Simulation summary

## Sn monovacancy in a freestanding 1T-phase SnSe₂ monolayer
r2SCAN+rVV10 results
remark: the carrier is lower when delocalised; the same atoms are lower as another defect; such values missed their lab check
ε(-/0) − E_v: 1.42 eV
E_c − ε(-/0): -0.31 eV
ε(0/-1) vs. vacuum: -4.92 eV

## 3C-SiC (F-43m), vacancy of C next to a vacancy of C, in its lowest form at each charge
DFT (r2SCAN) results
remark: not checked against measurements
ε(+/2+) − E_v: 0.97 eV
dε(+2/+1)/dP, referenced to the VBM: -5 meV/GPa
pressure coefficient of E_C − ε(+2/+1): 2 meV/GPa

## HfO2 (Pca21), S on O's site, on the 4a site with 3 Hf + 1 O neighbours at a mean 2.21 Å
r2SCAN with HSE06 band edges results
remark: an unsure finite-size correction; the host's gap may be too narrow
ε(2+/4+) − E_v: 1.20 eV
E_c − ε(2+/4+): 4.88 eV

## beta-Si₃N₄ (P6₃/m), selenium substitutional on nitrogen (Se_N), on N bonded to 3 Si at 1.74 Å on average, magnetization 0 μB per cell at charge -1 and 1 μB per cell at charge -2, not the lowest-energy form at charge -1
DD-r2SCAN results
remark: it has rearranged away from the named sites; one charge is never the lowest (negative U)
ε(2-/-) − E_v: 4.86 eV
E_c − ε(2-/-): 2.10 eV

## m-ZrO₂, hydrogen at an interstitial site neighboring an oxygen vacancy (Hᵢ–V_O), ground-state structure at each charge state q
DD-r2SCAN results
remark: not checked against measurements
ε(2-/-) − E_v: 5.53 eV
dε(-1/-2)/dP, referenced to the VBM: 11 meV/GPa
pressure coefficient of E_C − ε(-1/-2): -9 meV/GPa

## an adatom of K on free-standing monolayer 2H-WSe2
rev-vdW-DF2 results
remark: depends on the cell's size; such values missed their lab check
ε(-/0) − E_v: 1.94 eV
E_c − ε(-/0): -0.34 eV
ε(0/-1) vs. vacuum: -3.37 eV

## diamond cubic Si, substitutional zinc neighboring substitutional boron (Zn_Si–B_Si), ground-state structure at each charge state q
DD-r2SCAN results
remark: the pair may not be bound
ε(2-/-) − E_v: 0.75 eV
dε(-1/-2)/dP, referenced to the VBM: -32 meV/GPa
pressure coefficient of E_C − ε(-1/-2): 15 meV/GPa

## MgO (Fm-3m), N on O's site, in its lowest form at each charge
DFT (r2SCAN) results
remark: not checked against measurements
ε(-/0) − E_v: 1.76 eV
dε(0/-1)/dP, referenced to the VBM: 11 meV/GPa
pressure coefficient of E_C − ε(0/-1): 50 meV/GPa

## c-BAs, tantalum at an interstitial site (Taᵢ)
hybrid DFT (HSE06) results
remark: a lower state may be missing; spin-orbit coupling matters here, and is left out; less sure for a partly filled d or f shell; this method missed its lab check
ε(0/+) − E_v: 1.00 eV
E_c − ε(0/+): 0.83 eV
ε(-/0) − E_v: 1.54 eV
E_c − ε(-/0): 0.29 eV

## S-substitutional F in freestanding ML 1T-HfS₂
hybrid DFT (HSE06) results
remark: a shallow level, mostly set by the cell's size; depends on the cell's size; such values missed their lab check
ε(0/+) − E_v: 1.94 eV
E_c − ε(0/+): 0.25 eV
ε(+1/0) vs. vacuum: -5.12 eV

## ordered Sc₀.₁₂₅Al₀.₈₇₅N (Cm), zirconium substitutional on scandium (Zr_Sc), atomically ordered alloy
hybrid DFT (HSE06) results
remark: less sure for a partly filled d or f shell; the host's gap may be too narrow; this method missed its lab check
ε(0/+) − E_v: 4.80 eV
E_c − ε(0/+): 0.57 eV

## beta-Ga2O3 (C2/m), Hf on Ga's site, on the 4i site with 6 O neighbours at a mean 2.00 Å
HSE06 + a hydrogenic model with r2SCAN's band mass results
remark: spin-orbit coupling matters here, and is left out; less sure for a partly filled d or f shell; the host's gap may be too narrow; this method missed its lab check
ε(0/+) − E_v: 4.19 eV
E_c − ε(0/+): 0.03 eV

## a vacancy of Cl in free-standing monolayer BiOCl
hybrid DFT (HSE06) results
remark: such values missed their lab check
ε(2-/-) − E_v: 4.01 eV
E_c − ε(2-/-): -0.24 eV
ε(-1/-2) vs. vacuum: -4.17 eV
ε(-/+) − E_v: 3.38 eV
E_c − ε(-/+): 0.39 eV
ε(+1/-1) vs. vacuum: -4.80 eV

## hexagonal GaN, lithium substitutional on gallium (Li_Ga), overall spin moment 1 μB when the defect charge is -1, 0 μB when it is -2
DFT (r2SCAN) results
remark: this method missed its lab check
ε(2-/-) − E_v: 0.72 eV
E_c − ε(2-/-): 1.65 eV

## Te-site SH substitutional in a freestanding trigonal-prismatic (2H) MoTe₂ monolayer
r2SCAN+rVV10 results
remark: such values missed their lab check
ε(0/+) − E_v: 0.70 eV
E_c − ε(0/+): 0.48 eV
ε(+1/0) vs. vacuum: -4.38 eV
ε(-/0) − E_v: 1.26 eV
E_c − ε(-/0): -0.09 eV
ε(0/-1) vs. vacuum: -3.81 eV

## Ga1 In1 O4 Zn1 (P2/m), oxygen vacancy neighboring a gallium-on-zinc antisite (V_O–Ga_Zn), ordered cation arrangement, at the O site with 3 In and 1 Zn nearest neighbours, mean distance 2.12 Å, net magnetization 1 μB in charge state +2 and 0 μB in charge state +1, metastable structure in charge state +1
HISS results
remark: one charge is never the lowest (negative U); the pair isn't bound at some charges; this method missed its lab check
ε(+/2+) − E_v: 2.76 eV
E_c − ε(+/2+): 1.29 eV

## Ge_Mo defect in a free-standing 2H-MoS₂ monolayer
hybrid DFT (HSE06) results
remark: such values missed their lab check
ε(2-/-) − E_v: 2.04 eV
E_c − ε(2-/-): 0.18 eV
ε(-1/-2) vs. vacuum: -4.34 eV

## S-substitutional H in freestanding ML 1T-SnS₂
dielectric-dependent range-separated hybrid r2SCAN results
remark: such values missed their lab check
ε(0/+) − E_v: 2.40 eV
E_c − ε(0/+): 1.18 eV
ε(+1/0) vs. vacuum: -5.62 eV
ε(-/0) − E_v: 2.86 eV
E_c − ε(-/0): 0.72 eV
ε(0/-1) vs. vacuum: -5.16 eV

## cubic BN, copper at an interstitial site (Cuᵢ)
hybrid DFT (HSE06) results
remark: a lower state may be missing; less sure for a partly filled d or f shell; the host's gap may be too narrow; this method missed its lab check
ε(+/2+) − E_v: 0.33 eV
E_c − ε(+/2+): 5.46 eV

## ordered Hf₀.₅Zr₀.₅O₂ (P2₁), titanium at an interstitial site (Tiᵢ), atomically ordered alloy
DD-RSH-CAM results
remark: a lower state may be missing; less sure for a partly filled d or f shell; this method missed its lab check
ε(2+/3+) − E_v: 4.26 eV
E_c − ε(2+/3+): 2.48 eV
ε(+/2+) − E_v: 5.08 eV
E_c − ε(+/2+): 1.66 eV
ε(0/+) − E_v: 5.34 eV
E_c − ε(0/+): 1.40 eV

## Ir_Mo defect in a free-standing 2H-MoSe₂ monolayer
r2SCAN+rVV10 + spin-orbit coupling results
remark: such values missed their lab check
ε(-/0) − E_v: 1.34 eV
E_c − ε(-/0): 0.12 eV
ε(0/-1) vs. vacuum: -4.14 eV
ε(2-/-) − E_v: 2.05 eV
E_c − ε(2-/-): -0.58 eV
ε(-1/-2) vs. vacuum: -3.44 eV

## low quartz (SiO₂), osmium substitutional on silicon (Os_Si), ground-state structure at each charge state q
DFT (r2SCAN) results
remark: the spin is unsure; not checked against measurements
ε(0/+) − E_v: 2.53 eV
dε(+1/0)/dP, referenced to the VBM: 20 meV/GPa
pressure coefficient of E_C − ε(+1/0): 73 meV/GPa

## α-Ge, vacancy neighboring substitutional bismuth (V_Ge–Bi_Ge), overall spin moment 2 μB when the defect charge is -1, 1 μB when it is -2
DD-r2SCAN results
remark: the spin is unsure; depends on the cell's size
ε(2-/-) − E_v: 0.35 eV
E_c − ε(2-/-): 0.35 eV

## theta-Al₂O₃ (C2/m), fluorine substitutional on oxygen (F_O), ground-state structure at each charge state q
DFT (r2SCAN) results
remark: not checked against measurements
ε(-/+) − E_v: 5.29 eV
dε(+1/-1)/dP, referenced to the VBM: 17 meV/GPa
pressure coefficient of E_C − ε(+1/-1): 28 meV/GPa